Simulation summary

monoclinic IrAg2Zn5 (C2/m, No. 12), Fe-on-Ir substitution (FeIr), substituted fraction x = 1/4 by GGA-PBEsol => substitution energy 0.98 eV